Crystal	Case	Functional	Remark	ε(+1/0) − E$_{VBM}$, a-Si$_3$N$_4$ [eV]	E$_c$ − E(+1/0), amorphous Si$_3$N$_4$ [eV]	ε(+1/0) − E$_{VBM}$, a-SiO$_2$ [eV]	E$_c$ − E(+1/0), amorphous SiO$_2$ [eV]	ε(0/-1) − E$_{VBM}$, a-Si$_3$N$_4$ [eV]	E$_c$ − E(0/-1), amorphous Si$_3$N$_4$ [eV]
N_O near the SiO$_2$/Si$_3$N$_4$ interface	1.4 Å from interface 2 in a-SiO$_2$, coordinated by 2 Si	HSE06	one site in one model; this method missed its lab check	0.21	4.23	2.55	4.92	1.23	3.21